[hybrid DFT (HSE06)] wurtzite aluminium nitride [P6_3mc, No. 186], C–Mg complex (C_N–Mg_Al), charge -1, spin 1/2, about C3v symmetry, nucleus: Al with 3 N at 1.89 to 1.92 Å and 1 C at 1.91 Å, 1.91 Å from the atom with the most spin, mean of 3 alike: aluminum-27 nuclear quadrupole coupling eQV_zz/h = -7.15 MHz, nuclear quadrupole coupling asymmetry η = 0.64, spin-up minus spin-down electron count in the atom's Voronoi cell = 0.010 electrons, PAW-sphere s spin population of the atom = -0.003 electrons, integrated p spin density inside the atomic PAW sphere = -0.003 electrons, N_d↑ − N_d↓ in the atom's PAW sphere = 0.006 electrons
[hybrid DFT (HSE06)] alpha-aluminum(III) oxide [R-3c, No. 167], La–Zn complex (La_Al–Zn_Al), charge 0, spin 1/2, about C1 symmetry, nucleus: Al with 6 O at 1.80 to 1.98 Å, 1.97 Å from the atom with the most spin (remark: the sign means little, as η is near 1): aluminum-27 nuclear quadrupole coupling eQV_zz/h = 4.12 MHz, nuclear quadrupole coupling asymmetry η = 0.94